Q: What does DFT-PBEsol give for a (100) film of Pt2CoRh6 (slab thickness of about 11 Å, indexed in the ordered cell, Rh atoms nearest the surface replaced with Ir)?
A: The computed VBM–CBM gap is 0.00 eV.

Q: What does HSE12s give for a (110) film of WMoPt4 (about 8 Å thick, with V for the outermost Mo)?
A: The computed VBM–CBM gap is 0.00 eV.